Within DFT (PBEsol), Mo4InSe8 in F-43m, cubic (-1.5% [110] uniaxial strain) (remark: doubtful: the cells may differ in a second way, such as a distortion that only some of them made, so their differences needn't come from the stated change) is found to have a net magnetic moment of 0.07 μB/atom.
Within DFT (PBE), MoAg6 in Fm-3m, cubic (ε = -1.5% along [111], all other strain components zero) is found to have a net magnetic moment of 0.58 μB/atom.
Within DFT (PBE), CrNi4Tl in P3m1, trigonal is found to have a net magnetic moment of 0.00 μB/atom.
MnCoPd2 in Pmmm, orthorhombic (+1.2% equibiaxial strain in (100)) was studied in DFT (PBE), where its net magnetic moment equals 1.59 μB/atom.
CoZn2O3 in Cm, monoclinic was studied in DFT-LDA, where its net magnetic moment equals 0.00 μB/atom.
Within DFT (PBE), V2NbMoO8 in Cmmm, orthorhombic is found to have a net magnetic moment of 0.31 μB/atom.
Within DFT (PBEsol), AgNi in P3m1, trigonal (using the AgCu cell parameters) is found to have a net magnetic moment of 0.27 μB/atom.
Within DFT-LDA, layered lithium nickel oxide is found to have a net magnetic moment of 0.25 μB/atom.
Heusler Ni2MnSb in Fm-3m, cubic was studied in r2SCAN meta-GGA, where its net magnetic moment equals 1.05 μB/atom. In the lab, it shows a saturation moment per atom of 0.825 μB.
Ba2CoMoO6 in Fm-3m, cubic (at 4.5 GPa) was studied in DFT (PBE), where its net magnetic moment equals 0.30 μB/atom.
ErAs in Fm-3m was studied in DFT (PBEsol), where its net magnetic moment equals 1.38 μB/atom.
FeB in I41/amd was studied in revTPSS, where its net magnetic moment equals 0.69 μB/atom. Experiment gives FeB (FeB type, Pnma) a saturation moment per atom of 0.56 μB (bulk magnetic measurements).